r²SCAN+rVV10 run on Cd₃AsI₂Br (space group Pm) finished: high-frequency edge of the phonon DOS = 257 cm^-1, maximum ωLO(Γ) = 257 cm^-1, average phonon frequency ⟨ω⟩ = 98 cm^-1, Debye temperature θD from the average phonon frequency = 188 K, largest gap in the phonon spectrum = 37 cm^-1, zero-point vibrational energy = 18.2 meV per atom
r²SCAN run on DyCo₂Si₂ (space group I4/mmm) finished: high-frequency edge of the phonon DOS = 416 cm^-1, average phonon frequency ⟨ω⟩ = 258 cm^-1, Debye temperature θD from the average phonon frequency = 496 K, largest gap in the phonon spectrum = 92 cm^-1, zero-point vibrational energy = 48.0 meV per atom, constant-volume specific heat capacity at 298 K = 0.320 J/g·K
r²SCAN run on Fe5Si (space group P-3m1) finished: high-frequency edge of the phonon DOS = 369 cm^-1, average phonon frequency ⟨ω⟩ = 235 cm^-1, Debye temperature θD from the average phonon frequency = 450 K, largest gap in the phonon spectrum = 0 cm^-1, zero-point vibrational energy = 43.7 meV per atom, constant-volume specific heat capacity at 298 K = 0.435 J/g·K
r²SCAN run on bismuth magnesium titanate (space group R3) finished: high-frequency edge of the phonon DOS = 711 cm^-1, maximum ωLO(Γ) = 711 cm^-1, average phonon frequency ⟨ω⟩ = 318 cm^-1, Debye temperature θD from the average phonon frequency = 609 K, largest gap in the phonon spectrum = 27 cm^-1, zero-point vibrational energy = 59.1 meV per atom
r²SCAN run on monoclinic zirconium(IV) oxide (space group P2₁/c) finished: high-frequency edge of the phonon DOS = 803 cm^-1, maximum ωLO(Γ) = 803 cm^-1, average phonon frequency ⟨ω⟩ = 375 cm^-1, Debye temperature θD from the average phonon frequency = 719 K, largest gap in the phonon spectrum = 0 cm^-1, zero-point vibrational energy = 69.7 meV per atom; vs observed: ZrO2 (fluorite, Fm-3m): zone-centre LO phonon 680 cm⁻¹
r²SCAN+U run on CsMnCl₃·2H₂O (space group Pcca) finished: high-frequency edge of the phonon DOS = 3563 cm^-1, maximum ωLO(Γ) = 3563 cm^-1, average phonon frequency ⟨ω⟩ = 728 cm^-1, Debye temperature θD from the average phonon frequency = 1396 K, largest gap in the phonon spectrum = 1813 cm^-1, zero-point vibrational energy = 135.3 meV per atom
r²SCAN run on Ba₃Si₆O₉N₄ (space group P3) finished: high-frequency edge of the phonon DOS = 1105 cm^-1, maximum ωLO(Γ) = 1105 cm^-1, average phonon frequency ⟨ω⟩ = 484 cm^-1, Debye temperature θD from the average phonon frequency = 929 K, largest gap in the phonon spectrum = 114 cm^-1, zero-point vibrational energy = 90.1 meV per atom
r²SCAN+rVV10 run on Cs₄Ga₂Se₅ (space group P-1) finished: high-frequency edge of the phonon DOS = 284 cm^-1, maximum ωLO(Γ) = 284 cm^-1, average phonon frequency ⟨ω⟩ = 107 cm^-1, Debye temperature θD from the average phonon frequency = 206 K, largest gap in the phonon spectrum = 26 cm^-1, zero-point vibrational energy = 20.0 meV per atom
r²SCAN+U run on MgZnV4O10 (space group Amm2) finished: high-frequency edge of the phonon DOS = 1073 cm^-1, maximum ωLO(Γ) = 1070 cm^-1, average phonon frequency ⟨ω⟩ = 399 cm^-1, Debye temperature θD from the average phonon frequency = 766 K, largest gap in the phonon spectrum = 196 cm^-1, zero-point vibrational energy = 74.2 meV per atom
r²SCAN run on CaGeO3 perovskite (space group Pnma) finished: high-frequency edge of the phonon DOS = 794 cm^-1, average phonon frequency ⟨ω⟩ = 368 cm^-1, Debye temperature θD from the average phonon frequency = 705 K, largest gap in the phonon spectrum = 57 cm^-1, zero-point vibrational energy = 68.4 meV per atom, constant-volume specific heat capacity at 298 K = 0.590 J/g·K
r²SCAN+rVV10 run on RbKZn₂Sb₂ (space group P-3m1) finished: high-frequency edge of the phonon DOS = 226 cm^-1, maximum ωLO(Γ) = 226 cm^-1, average phonon frequency ⟨ω⟩ = 110 cm^-1, Debye temperature θD from the average phonon frequency = 212 K, largest gap in the phonon spectrum = 23 cm^-1, zero-point vibrational energy = 20.5 meV per atom
r²SCAN+U run on ScGa2MoO6 (space group C2/c) finished: high-frequency edge of the phonon DOS = 767 cm^-1, maximum ωLO(Γ) = 763 cm^-1, average phonon frequency ⟨ω⟩ = 381 cm^-1, Debye temperature θD from the average phonon frequency = 732 K, largest gap in the phonon spectrum = 0 cm^-1, zero-point vibrational energy = 70.9 meV per atom
r²SCAN run on bromapatite (Ca₅(PO₄)₃Br) finished: high-frequency edge of the phonon DOS = 1141 cm^-1, average phonon frequency ⟨ω⟩ = 427 cm^-1, Debye temperature θD from the average phonon frequency = 818 K, largest gap in the phonon spectrum = 328 cm^-1, zero-point vibrational energy = 79.3 meV per atom, constant-volume specific heat capacity at 298 K = 0.656 J/g·K
r²SCAN+rVV10 run on NdTeCl (space group P4/nmm) finished: high-frequency edge of the phonon DOS = 275 cm^-1, average phonon frequency ⟨ω⟩ = 133 cm^-1, Debye temperature θD from the average phonon frequency = 255 K, largest gap in the phonon spectrum = 0 cm^-1, zero-point vibrational energy = 24.7 meV per atom, constant-volume specific heat capacity at 298 K = 0.234 J/g·K
r²SCAN run on ZrIn₃ (space group I4/mmm) finished: high-frequency edge of the phonon DOS = 195 cm^-1, average phonon frequency ⟨ω⟩ = 118 cm^-1, Debye temperature θD from the average phonon frequency = 226 K, largest gap in the phonon spectrum = 0 cm^-1, zero-point vibrational energy = 21.9 meV per atom, constant-volume specific heat capacity at 298 K = 0.222 J/g·K
r²SCAN run on wurtzite BeS (space group P63mc) finished: high-frequency edge of the phonon DOS = 671 cm^-1, maximum ωLO(Γ) = 671 cm^-1, average phonon frequency ⟨ω⟩ = 404 cm^-1, Debye temperature θD from the average phonon frequency = 775 K, largest gap in the phonon spectrum = 120 cm^-1, zero-point vibrational energy = 75.1 meV per atom